Simulation summary

MgLi2SiTe4 (I-42m, tetragonal)
functional: HSE06
calculated band gap: 2.3 eV